Simulation summary

Calculations on ZrNbN₂ (No. 123) with DFT-PBE yield a lattice constant a of 3.187 Å, a lattice constant c of 4.509 Å, a density of 7.692 g/cm³, a mean distance to the nearest neighbour of 2.254 Å, a shortest distance from Zr to its first shell of neighbours of 2.254 Å and a longest distance from Zr to its first shell of neighbours of 2.254 Å.
Calculations on AgSbPCl (Amm2) (at 3 GPa) with r2SCAN+rVV10 yield a density of states within about 0.2 eV of the Fermi level of 0.181 states/eV per atom.
With DFT-PBE, we obtain for zinc-blende GaN (F-43m) a static permittivity of 11.0. Measurements on GaN (F-43m) find a static permittivity of 9.3 (zincblende).
With PET-OMat-S (machine-learned potential), we obtain for AlAgTe₂ (No. 113) an energy of formation of -0.19 eV per atom.
Calculations on SnGeSi₈ (No. 160) (-0.75% (0001) biaxial strain) with GFN1-xTB (tight binding) yield a volume of 22.8 Å³ per atom.
With MACE-MPA-0 (machine-learned potential), we obtain for LiCrRu₂ (No. 225) a lowest optical phonon at the zone centre (negative if imaginary) of 118.4 cm⁻¹.
Calculations on SbSCl (No. 62) with rev-vdW-DF2 yield a volume of 25.0 Å³ per atom.
With GLLB-SC, we obtain for SiO₂ (No. 15) (remark: doubtful) a hole mass (harmonic mean over directions) of 3.099 m_e.